{"formula": "tetragonal (P42/nmc) ZrO2 with Y on 6.25% of the cation sites, compensating vacancies on 1.56% of the O sites and uncompensated vacancies on 1.56% of the O sites", "case": "stress-free, one quasi-random Zr30Y2O62 cell", "xc": "r2SCAN+rVV10", "remark": "not checked against measurements", "⟨ε∞⟩": 5.25}
{"formula": "P42/nmc-phase Hf0.5Zr0.5O2 with 3.12% Al and 3.12% Sc cation substitution, compensated by vacancies on 1.56% of the O sites", "case": "stress-free, one quasi-random Hf15Zr15AlScO63 cell", "xc": "DFT (PBEsol)", "remark": "not checked against measurements; the tetragonal cell is distorted, and is tetragonal only on average", "⟨ε∞⟩": 5.27}
{"formula": "tetragonal (P42/nmc) Hf0.5Zr0.5O2 with Gd on 6.25% of the cation sites, Ga on 6.25% of the cation sites and compensating vacancies on 3.12% of the O sites", "case": "stress-free, one quasi-random Hf14Zr14Gd2Ga2O62 cell", "xc": "hybrid DFT (HSE06)", "remark": "not checked against measurements", "⟨ε∞⟩": 4.49}
{"formula": "monoclinic (P21/c) ZrO2 with Al on 6.25% of the cation sites and compensating vacancies on 1.56% of the O sites", "case": "stress-free, one quasi-random Zr30Al2O63 cell", "xc": "hybrid DFT (HSE06)", "remark": "not checked against measurements", "⟨ε∞⟩": 4.41}
{"formula": "polar orthorhombic (Pca2_1) Hf0.5Zr0.5O2, Al on 6.25% of cation sites, Sc on 6.25% of cation sites, compensating O vacancies on 3.12% of O sites", "case": "stress-free, one quasi-random Hf14Zr14Al2Sc2O62 cell", "xc": "DFT (r2SCAN)", "remark": "not checked against measurements; a more distorted form of the stress-free polar phase is lower", "⟨ε∞⟩": 4.74}
{"formula": "polar Pca2₁ Hf0.5Zr0.5O2 containing Dy on 12.5% of cation sites together with compensating O-site vacancies on 3.12% of O sites", "case": "stress-free, one quasi-random Hf14Zr14Dy4O62 cell", "xc": "DFT (PBEsol)", "remark": "not checked against measurements", "⟨ε∞⟩": 5.16}
{"formula": "P42/nmc-phase Hf0.5Zr0.5O2 with 12.5% La and 6.25% Si cation substitution, compensated by vacancies on 3.12% of the O sites", "case": "stress-free, one quasi-random Hf13Zr13La4Si2O62 cell", "xc": "r2SCAN+rVV10", "remark": "not checked against measurements; the tetragonal cell is distorted, and is tetragonal only on average", "⟨ε∞⟩": 4.68}
{"formula": "polar orthorhombic ZrO2 (space group Pca2_1) with 6.25% of the cations replaced by Gd and 6.25% by Nb", "case": "stress-free, one quasi-random Zr28Gd2Nb2O64 cell", "xc": "DFT (r2SCAN)", "remark": "not checked against measurements", "⟨ε∞⟩": 5.08}
{"formula": "monoclinic (P21/c) HfO2 with Si on 12.5% of the cation sites", "case": "stress-free, one quasi-random Hf28Si4O64 cell", "xc": "DFT (r2SCAN)", "remark": "not checked against measurements; the monoclinic phase is strongly distorted", "⟨ε∞⟩": 4.39}